* V on Ir's site in amorphous Ir45Ta55, mean over sites: PBEsol on r2SCAN geometries (remark: not checked against measurements; a learned potential made the glass; some hops end in hardly any well; only 2 sites gave a value; sites were chosen for an easy hop of the host's atom) barrier to jump into a neighbouring Ir vacancy 0.91 eV